DFT results

[harmonic transition-state theory on rev-vdW-DF2] decomposition of adsorbed CH3CCHCCH2 to adsorbed CH3CCH and adsorbed CH2C on Al/Rh-terminated RhAl(110) (remark: this method missed its lab check on barriers; the barrier may be too low, as DFT didn't follow the whole path): log10(kf/s⁻¹) at 200 °C = 0.7, log10(kf/s⁻¹) at 300 °C = 2.9, log10(kf/s⁻¹) at 400 °C = 4.5, log10(k_rev/s⁻¹) at 300 °C, per site at unit coverages = 3.6
[harmonic transition-state theory on optB88-vdW//rev-vdW-DF2] reaction Ru(EtCp)(dmpd)* + O* → Ru(CH3C(CH)CHC(CH2)CH3)(EtCp)* + OH* on Ru(0001) precovered with 7.5 O per nm², 1.59 nm² cell, dmpd: 2,4-dimethylpentadienyl (remark: the same calculation in rev-vdW-DF2 missed its lab check on clean surfaces' barriers; may be too fast, as any rise to the separated fragments isn't counted): log10 k_fwd (s⁻¹ per site, unit coverages) at 200 °C = 5.0, log10 k_fwd (s⁻¹ per site, unit coverages) at 300 °C = 6.5, log10 k_fwd (s⁻¹ per site, unit coverages) at 400 °C = 7.5
[harmonic transition-state theory on optB88-vdW//rev-vdW-DF2] reaction Rh(EtCp)(cod)* + H* → Rh(cod)* + EtCpH* on Rh(111), EtCpH: 1-ethylcyclopentadiene, cod: 1,5-cyclooctadiene (remark: the same calculation in rev-vdW-DF2 missed its lab check on barriers; only an estimate, as no saddle converged; further bonds break past the saddle): log10 k_fwd (s⁻¹ per site, unit coverages) at 200 °C = 2.5, log10 k_fwd (s⁻¹ per site, unit coverages) at 300 °C = 4.2, log10 k_fwd (s⁻¹ per site, unit coverages) at 400 °C = 5.4, log10(k_rev/s⁻¹) at 300 °C, per site at unit coverages = -8.2
[harmonic transition-state theory on r2SCAN+rVV10//rev-vdW-DF2] CH3C(O)2CC(C)O* dissociation into CH3C(O)O* and CC(C)O* on Mo(110) (remark: the same calculation in rev-vdW-DF2 missed its lab check on barriers): log10(kf/s⁻¹) at 200 °C = 7.5, log10(kf/s⁻¹) at 300 °C = 8.6, log10(kf/s⁻¹) at 400 °C = 9.3, log10(k_rev/s⁻¹) at 300 °C, per site at unit coverages = 6.5
[harmonic transition-state theory on r2SCAN+rVV10//rev-vdW-DF2] reaction Mo(CH3NCH2)* → Mo* + CH3NCH2* on Si-terminated hexagonal MoSi2(10-11) (remark: the same calculation in rev-vdW-DF2 missed its lab check on barriers; the surface itself rearranges): log10(kf/s⁻¹) at 200 °C = -1.3, log10(kf/s⁻¹) at 300 °C = 1.0, log10(kf/s⁻¹) at 400 °C = 2.7, log10(k_rev/s⁻¹) at 300 °C, per site at unit coverages = 5.1
[harmonic transition-state theory on RPBE//rev-vdW-DF2] the reaction TiBr4* → TiBr3* + Br* on Si-terminated C54-TiSi2(111) (remark: the reactant is unbound in this method, so this means little): log10(kf/s⁻¹) at 200 °C = 10.9, log10(kf/s⁻¹) at 300 °C = 11.2, log10(kf/s⁻¹) at 400 °C = 11.4
[harmonic transition-state theory on rev-vdW-DF2] cleavage of fluorine from surface-bound SiFI3, with SiI3 and F both staying adsorbed, on CoSi2(111) terminated by silicon (remark: this method missed its lab check on barriers; a lower path, on which other bonds change too, may exist; only an estimate, as no saddle converged; further bonds break past the saddle): log10(kf/s⁻¹) at 200 °C = -0.3, log10(kf/s⁻¹) at 300 °C = 2.0, log10(kf/s⁻¹) at 400 °C = 3.6, log10(k_rev/s⁻¹) at 300 °C, per site at unit coverages = -5.2, log10 of the probability of reaction per surface impingement from the gas at 300 °C = -10.0
[harmonic transition-state theory on rev-vdW-DF2] SiFI* dissociation to SiI* + F* on Si-terminated PtSi(011) (cell axes ordered b < a < c) (remark: this method missed its lab check on barriers): log10(kf/s⁻¹) at 200 °C = 6.2, log10(kf/s⁻¹) at 300 °C = 7.3, log10(kf/s⁻¹) at 400 °C = 8.0, log10(k_rev/s⁻¹) at 300 °C, per site at unit coverages = 3.1
[harmonic transition-state theory on r2SCAN+rVV10//rev-vdW-DF2] conversion of adsorbed W(CH3)2 and adsorbed oxygen into adsorbed W(CH2)(CH3) and adsorbed OH on W(110) (remark: the same calculation in rev-vdW-DF2 missed its lab check on barriers): log10 k_fwd (s⁻¹ per site, unit coverages) at 200 °C = -1.4, log10 k_fwd (s⁻¹ per site, unit coverages) at 300 °C = 1.1, log10 k_fwd (s⁻¹ per site, unit coverages) at 400 °C = 2.9, log10(k_rev/s⁻¹) at 300 °C, per site at unit coverages = 10.3
[harmonic transition-state theory on RPBE//rev-vdW-DF2] reaction cod* → cyclo[CCH2CH2CHCHCH2CH2CH]* + H* on Ir(211), cod: 1,5-cyclooctadiene: log10(kf/s⁻¹) at 200 °C = 7.2, log10(kf/s⁻¹) at 300 °C = 8.1, log10(kf/s⁻¹) at 400 °C = 8.8, log10(k_rev/s⁻¹) at 300 °C, per site at unit coverages = 4.1, log10 of the probability of reaction per surface impingement from the gas at 300 °C = 0.0
[harmonic transition-state theory on optB88-vdW//rev-vdW-DF2] Ta(NH)Cl4* dissociation to Ta(NH)Cl3* + Cl* over ε-TaN(10-11) with N termination (remark: the same calculation in rev-vdW-DF2 missed its lab check on barriers; a bond is so stretched that an adsorbate may be little more than its pieces; the path may not begin at the reactant's pose): log10(kf/s⁻¹) at 200 °C = 11.6, log10(kf/s⁻¹) at 300 °C = 11.7, log10(kf/s⁻¹) at 400 °C = 11.8
[harmonic transition-state theory on rev-vdW-DF2] elementary step Al(CH3)2* + * → Al(CH3)* + CH3* on Al-terminated RuAl(100) (remark: this method missed its lab check on barriers): log10(kf/s⁻¹) at 200 °C = 6.4, log10(kf/s⁻¹) at 300 °C = 7.4, log10(kf/s⁻¹) at 400 °C = 8.2, log10(k_rev/s⁻¹) at 300 °C, per site at unit coverages = 9.8